DFT results

When T2-W5SiB2 is calculated with r2SCAN, the compression modulus is 323 GPa.

When Al2 Bi1 Gd1 O6 (R3) is calculated with r2SCAN, the compression modulus is 173 GPa.

When Ba1 Li2 O2 (Pnma) is calculated with r2SCAN, the compression modulus is 75 GPa.

When scheelite-type KTcO4 (I4_1/a) is calculated with r2SCAN+rVV10, the compression modulus is 30 GPa.